Computed values

TiN(001)/m-HfO2(010)/TiN(001) (+7.5 O/nm²), N atom (bonded to 4 Ti at 1.97 to 2.21 Å; 2.4 Å from the defect's centre; 0.5 Å into the electrode from the electrode's outer plane) at interstitial F (0.6 Å outside the electrode's outer plane) in a stack by LAK ΔSCF on r2SCAN geometries (remark: atoms' shifts narrowly missed their lab check; one small model of the interface; includes a wider rearrangement of the stack; atoms move off their sites) -> EB(N 1s, with defect) − EB(N 1s, same atom without defect) -0.70 eV
elementary step HI* + O* → OH* + I* on Mo5Si3(110) with Si termination by harmonic transition-state theory on rev-vdW-DF2 (remark: this method missed its lab check on barriers) -> log10 of the forward reaction rate per site in s⁻¹ at unit coverages and 200 °C 10.2, log10 of the forward reaction rate per site in s⁻¹ at unit coverages and 300 °C 10.6, log10 of the forward reaction rate per site in s⁻¹ at unit coverages and 400 °C 10.9, base-10 logarithm of the per-site reverse rate constant in s⁻¹ at 300 °C and unit coverages 0.6
conversion of surface-bound cyclo[CH(O)CH2CH2CHCHCH2CH2CH] to cyclo[CCH(O)CH2CH2CHCHCH2CH2] by O adatoms, with OH* as co-product, on Ir(100) by rev-vdW-DF2 (remark: this method missed its lab check) -> Ea relative to separately adsorbed reactants 0.70 eV
α-quartz SiO2 (space group P3_221), fluorine-aluminum pair (F_i–Al_Si), overall spin moment 1 μB when the defect charge is +1, 0 μB when it is 0 by HISS (remark: the same atoms are lower as another defect; such values missed their lab check) -> vertical luminescence energy for conduction-band electron capture, initial defect charge +1 6.64 eV, vertical optical ionization energy, hole to the valence band, initial charge state +1 2.33 eV
O vacancy with added 2 H near the interface of amorphous Al2O3 on ZnO(11-20), in the ZnO, 0.5 Å away from interface 1 by TASK (remark: one site in one model; one charge is only metastable; the same calculation in HSE06 missed its lab check) -> defect transition level (+2/+1) above EV of ZnO 4.62 eV, defect transition level (+2/0) above EV of ZnO 2.23 eV, defect transition level (+1/0) above EV of ZnO -0.16 eV
ZnO, tellurium-for-oxygen substitution, overall spin moment 1 μB when the defect charge is +1, 0 μB when it is 0 by DD-r2SCAN (remark: from an extrapolated curve; such barriers missed their lab check, and real ones can be far lower) -> Eb,p (classical, CC diagram, q = 0 before capture) 0.21 eV
NbC (space group Fm-3m), in tension along [100], other stresses relaxed by DFT (r2SCAN) -> volume strain εV in tension at ε = 1% 0.7 %, volume strain εV in tension at ε = 2.5% 1.7 %, volume strain εV in tension at ε = 5% 3.5 %
β-Si3N4(0001) surface with 6.0 NH2 and 6.0 NH groups per nm², C atom (in a molecule with no bond to the surface; bonded to 3 H and C; one of 6 alike) of intact adsorbed 2,2,6,6-tetramethyl-3,5-heptanedione (enol), adsorbed at a surface density of 0.67 × 10¹⁴ per cm² by r2SCAN ΔSCF on r2SCAN+rVV10 geometries (remark: its lab check passed, but had no case like this) -> BE(C 1s) relative to E_vac of the surface prior to adsorption (single-line experimental calibration) 289.20 eV
GaAs, platinum-for-gallium substitution, charge 0, spin 3/2, about Td symmetry, nucleus: Pt with 4 As at 2.44 Å, part of the defect and with the most spin by DD-PBE0 on HSE06 geometries (remark: transition-metal guests' couplings missed their lab check; the ground state is unsure; much of the isotropic part may be the PAW potential's error; the orbital term is left out, and may be large) -> isotropic hfcc for ¹⁹⁵Pt -333 MHz
transition state in the aqueous cleavage of the Ge-Si bond of GeH2F-SiH3 (a cluster model of SiGe) by HF, 3 further explicit waters, etchant at 1 mol/L, direct path with no adduct; at this point: Ge-F forms, Ge-Si breaks and 3 H transfers by ωB97M-V/SMD//B3LYP-D4 -> Wiberg bond index of the Ge–Si bond to the leaving group 0.14, intrinsic atomic orbital (IAO) charge on the Ge center 1.26 e, IAO charge on the leaving Si -0.15 e, Wiberg bond index (WBI) for the incipient Ge–F bond 0.59
MgZnO2:Si (space group Pmc2₁) with Si substituting 12.5% of Mg, [Si_Mg] = 2.6×10²¹ cm⁻³, ordered alloy, periodic array of neutral dopants, at the undoped r2SCAN lattice, site symmetry m by DFT (r2SCAN) (remark: not checked against measurements) -> interatomic distance from Si averaged over its first nearest neighbors (1NN) 1.662 angstrom, smallest interatomic separation between Si and its nearest neighbors (NN) 1.661 angstrom, max. Si NN distance 1.663 angstrom, Si displacement from the substitutional site 0.03 angstrom, average nearest-neighbor distance of the replaced atom in the undoped crystal 1.964 angstrom
luzonite Ga3AlAs4 (space group P-43m), vanadium-for-gallium substitution, ordered phase of the alloy, optimal growth conditions for incorporation, chemical potentials of -0.57 eV (V) and -0.15 eV (Ga) relative to their elemental references by r2SCAN with HSE06 band edges (remark: not checked against measurements) -> formation energy in the +2 charge state with the Fermi level at the valence band maximum 1.89 eV, formation energy in the 0 charge state with the Fermi level at the valence band maximum 1.20 eV, formation energy in the -1 charge state with the Fermi level at the valence band maximum 2.65 eV, formation energy in the -2 charge state with the Fermi level at the valence band maximum 4.89 eV, formation energy with the Fermi level at midgap 1.20 eV
zircon-type ZrSiO4, yttrium-yttrium pair (Y_Zr–Y_Zr), charge -1, spin 1/2, about Cs symmetry, nucleus: Zr with 8 O at 2.12 to 2.30 Å, 4.1 Å from the atom with the most spin by DD-PBE0 on HSE06 geometries (remark: the isotropic part lacks core polarization) -> anisotropic component (A∥ − A_iso)/2 of the ⁹¹Zr hyperfine tensor -0.24 MHz
AlN, native aluminum interstitial, M_tot = 0 μ_B at q = +3, M_tot = 1 μ_B at q = +2, metastable state at q = +2 by hybrid DFT (HSE06) (remark: one charge is never the lowest (negative U); one vibration describes it poorly; from an extrapolated curve; such values missed their lab check) -> Huang–Rhys factor in charge state +2, starting from the geometry of charge state +3 42
reaction SiH4* → SiH3* + H* on Si-terminated MnP-type RhSi(011) (axes b < a < c) precovered with 4.4 CH2CHCH2 per nm², simulation cell of 1.58 nm² in the surface plane by harmonic transition-state theory on optB88-vdW//rev-vdW-DF2 (remark: the same calculation in rev-vdW-DF2 missed its lab check on clean surfaces' barriers; the saddle has no imaginary mode on a rigid slab; the saddle is mainly another motion than the bond's breaking) -> lg(k_fwd/s⁻¹) at 200 °C 1.0, lg(k_fwd/s⁻¹) at 300 °C 2.6, lg(k_fwd/s⁻¹) at 400 °C 3.8, base-10 logarithm of the per-site reverse rate constant in s⁻¹ at 300 °C and unit coverages -0.4, decadic logarithm of the reactive sticking coefficient at 300 °C in the absence of blocking by the layer -8.8
clean TiN(100), ordered monolayer of the alcohol C4H10O (R-OH → RO* + ½ H2, R = butyl), packing density 3.2 molecules/nm², 2 per supercell by optB88-vdW on rev-vdW-DF2 geometries (remark: not checked against measurements; noisy by about 0.05 eV) -> substrate workfunction (WF) before SAM deposition 3.19 eV
ZnSnO3 glass, reaction Zn-O + H2O → Zn-OH + H-O of one molecule with one Zn-O bond, at one 1.98 Å bond picked for a low product, with the attacked Zn bonded to 5 O, and the leaving O to 2 Zn and 2 Sn at angles of 94°, 102° and 108° to the bond by r2SCAN on r2SCAN+rVV10 geometries (remark: the same calculation in r2SCAN+rVV10 missed its lab check on reaction energies; a learned potential made the glass; other bonds change too; the search is unsure in glasses with a metal; the attacked bond doesn't fully break) -> energy change on reaction, starting from the free gas and the gas-free glass (negative when favoured) -0.10 eV
O_i near the a-ZrO2/a-Al2O3 interface, 2.7 Å into the amorphous Al2O3 from interface 1, bonded to 1 Al + 1 O at charge +2, bonded to 2 Al + 1 Zr at charge -2, Fermi level at the VBM of amorphous ZrO2, against O2 molecules by DFT (r2SCAN) (remark: one site in one model; not converged with the cell's size; its depth differs with its charge; not checked against measurements) -> E^f (q = -1) 1.76 eV
zircon-type HfSiO4, titanium-for-hafnium substitution, charge -2, spin 1, about Cs symmetry, nucleus: O with 1 Si at 1.60 Å, 1 Hf at 2.15 Å and 1 Ti at 2.19 Å, 2.19 Å from the atom with the most spin, mean of 2 alike by r2SCAN on HSE06 geometries -> ¹⁷O quadrupolar coupling constant CQ -2.64 MHz, Voronoi spin population of the atom 0.023 electrons
stibnite Sb2S3 (space group Pnma), interstitial Cu by hybrid DFT (HSE06) (remark: a lower state may be missing; less sure for a partly filled d or f shell; this method missed its lab check) -> (1-/1+) charge transition level above the VBM 1.42 eV, (1-/1+) charge transition level below the CBM 0.42 eV
pristine Ru(0001), band of the antisymmetric deformation of CH3 bonded to Ru and Si (the lower in wavenumber of 2 such; 2 modes per cell) at the reacting site before the step SiMe3* → SiMe2* + Me* (earlier: SiMe3(NMe2) dissociates at its bond to NMe2), lateral cell size 1.0 nm² by r2SCAN+rVV10 (remark: such values missed their lab check in r2SCAN+rVV10) -> harmonic wavenumber of the lowest mode in the band 1315 1/cm, upper end of the band's harmonic frequency range 1331 1/cm
Ni2Al3 (space group P-3m1), I trapped at a vacancy of Al, the lowest of the inequivalent Al sites by DFT (r2SCAN) (remark: not checked against measurements; the lowest interstitial has a host atom off its site, which may take a high barrier to reach; in the undisturbed crystal it would dissolve less, bind to vacancies much more strongly and perhaps move faster; includes the vacancy's move to another kind of site) -> log10 of the vacancy concentration per host atom required to trap 50% of the I at 100 °C -56.8, log10 of the vacancy concentration per host atom required to trap 50% of the I at 400 °C -31.4, log10 of the vacancy concentration per host atom required to trap 50% of the I at 800 °C -19.6
chlorinated monoclinic HfO2(-111), with 9.2 Cl per nm², ligand transfer Cl* + HCOOH → HCOO* + HCl, which hands HCOO to a top Hf atom (originally bonded to 4 O and 3 Cl), 1.31 nm² cell by rev-vdW-DF2//r2SCAN+rVV10 (remark: r2SCAN+rVV10 missed its lab check on barriers; a far lower form of the product probably exists; a lower path may exist; includes the strain of a crowded layer) -> ETS − E_products(ads) 0.30 eV
(100) silicon with a 2×1 dimer reconstruction and every dimer atom singly H-terminated, etch step (*Si)2(*SiH)Si• + CH2F2(g) → (*Si)2(*SiH)SiF + CH2F(g) (the dangling bond taking F from CH2F2), periodic slab with a lateral area of 1.18 nm² by RPBE//r2SCAN+rVV10 (remark: r2SCAN+rVV10 missed its lab check on barriers; semilocal DFT tends to lower or remove radicals' barriers) -> ΔE‡ relative to the adsorbed reactants 0.89 eV, relative TS energy (separated reactants = 0) 1.02 eV, transition-state energy relative to the adsorbed products 1.36 eV, overall energy barrier (largest increase from any state to a subsequent one, including desorption) 1.02 eV